First-principles data

TeS2 (space group R-3m), -3% biaxial strain in the (0001) plane, other dimensions held
functional: vdW-DF3-opt2
energy relative to the unstrained cell: 17.75 meV/atom
mean in-plane stress, positive in tension: -4.069 GPa

chalcopyrite lithium indium telluride, biaxially strained by +2.4% in the (110) plane, cell otherwise fixed
functional: PET-OMat-S (machine-learned potential)
energy relative to the unstrained cell: 6.404 meV/atom
mean in-plane stress, positive in tension: 1.202 GPa

half-Heusler TiPtGe (space group F-43m), -1.5% (110) biaxial strain
functional: PBEsol
energy relative to the unstrained cell: 7.658 meV/atom
mean in-plane stress, positive in tension: -4.567 GPa

NaRb$_{2}$TlF$_{6}$ (sodium rubidium thallium fluoride) (space group R-3), biaxially strained by -2.25% in the (0001) plane, cell otherwise fixed
functional: PET-OMAD-S (machine-learned potential)
energy relative to the unstrained cell: 4.922 meV/atom
mean in-plane stress, positive in tension: -2.165 GPa

β-molybdenum digermanide (space group I4/mmm), sheared by +4.5% between the [001] and [100] axes
functional: PET-MAD-S 1.6 (machine-learned potential)
energy relative to the unstrained cell: 14.63 meV/atom
shear stress: 6.978 GPa

pyrite-type SiN$_{2}$, uniaxial ε_[110] = +1.5%, ε$_{⊥}$ = 0
functional: GFN1-xTB (tight binding)
energy relative to the unstrained cell: 3.455 meV/atom
uniaxial stress, positive in tension: 9.438 GPa

TiGeO$_{4}$ (space group I-4m2), +1% (001) biaxial strain
functional: PBEsol
energy relative to the unstrained cell: 1.797 meV/atom
mean in-plane stress, positive in tension: 2.818 GPa

barium hexafluorostannate (space group R-3m), uniaxial ε_[11-20] = +2%, ε$_{⊥}$ = 0
functional: r²SCAN
energy relative to the unstrained cell: 1.672 meV/atom
uniaxial stress, positive in tension: 1.683 GPa